compound	symmetry	system	method	ionisation energy [eV]
Ga4InP3As2(11-20)	No. 160	4.0 Å slab	PBEsol	5.41
GaInP2(11-20)	No. 156	8.0 Å slab	PBE+D3(BJ)	5.42
GaBa3N3(0001)	No. 176	5.7 Å slab	vdW-DF-C09	2.20
K2NiF4-type CdRb2Cl4(100)	-	5.2 Å slab	r2SCAN	6.68